Calculated properties

Ba4SeTe3 (space group Pmmm), S substituting for Te (site 2 of 2), 1 in 12 | TM (remark: doubtful: it includes the strain energy of another functional's geometry) | ΔE_sub: -0.60 eV
K2CuNbSe4 (space group Fddd), (100) surface, 4.3 Å film | PBEsol (remark: doubtful: a missing or small moment may come from starting with too little spin, or none) | γ_surf: 0.97 J/m^2
WSe6ICl6 (space group P-1) | r²SCAN | D(E) averaged from about 0.4 eV below to about 0.4 eV above E_F: 0.547 states/eV per atom
CsAgBr2Cl (space group I4/mmm), neutral Br-on-Ag antisite (4-fold site), 30-atom cell | SCAN (remark: doubtful: the moment doesn't fit the electron count, so bands are partly filled on this k-mesh) | net spin magnetization integrated over the cell: 0.517 Bohr magnetons | largest single-site spin moment (m_max): 0.064 Bohr magnetons
Fe8Ir (space group I4/mmm), (100)-oriented surface, 8.5 Å film | vdW-DF-C09 | magnetization M: 2.50 μB/atom
Pt2MgGa2 (space group Cm) | SG4 | D(E) averaged from about 0.4 eV below to about 0.4 eV above E_F: 0.339 states/eV per atom
ScNiZnAl (space group Imm2) | PBEsol | D(E) averaged from about 0.4 eV below to about 0.4 eV above E_F: 0.459 states/eV per atom | shear modulus (VRH average): 50.83 GPa | Hill-averaged Young's modulus: 133.6 GPa | Poisson's ratio (Hill): 0.314 | isotropic aggregate V_P: 5.766 km s⁻¹ | S-wave velocity of the polycrystalline material: 3.001 km s⁻¹
Mg4VO5 (space group I4/m), (001)-oriented surface, 8.5 Å film | r²SCAN (remark: not the ground state) | largest single-site spin moment (m_max): 2.379 Bohr magnetons